Simulation summary

Q: What does SevenNet-0+D3(BJ) (machine-learned potential) give for LaBiGa2O6 (Imm2)?
A: The lowest optical phonon at the zone centre (negative if imaginary) is -32.05 cm⁻¹.

Q: What does SevenNet-l3i5 (machine-learned potential) give for Ba₂CuZn (R3m) (external pressure of 3 GPa)?
A: The lowest optical phonon at the zone centre (negative if imaginary) is 57.12 cm⁻¹.

Task: estimate the SevenNet-0 (machine-learned potential) result for InYScAl (F-43m).
Answer: lowest optical phonon at the zone centre (negative if imaginary) 102.6 cm⁻¹

Q: What does DFT (r2SCAN) give for In6PBi4Sb (P3m1)?
A: The lowest optical phonon at the zone centre (negative if imaginary) is 18.33 cm⁻¹.

Task: estimate the PET-OMAD-S (machine-learned potential) result for CdAgCu (I4mm) (remark: doubtful: it relaxed to a cell whose proportions differ from the given one's by over 8%).
Answer: lowest optical phonon at the zone centre (negative if imaginary) 112.9 cm⁻¹

Task: estimate the HSEsol result for SSnY₂ (R3̄m).
Answer: lowest optical phonon at the zone centre (negative if imaginary) 101.5 cm⁻¹

Task: estimate the PET-OMat-S (machine-learned potential) result for AuMg₄Tl (I422).
Answer: lowest optical phonon at the zone centre (negative if imaginary) 50.30 cm⁻¹

Task: estimate the Hartree-Fock result for gamma-Ge₃N₄ (uniaxially strained by +1% along [001]).
Answer: lowest optical phonon at the zone centre (negative if imaginary) 164.8 cm⁻¹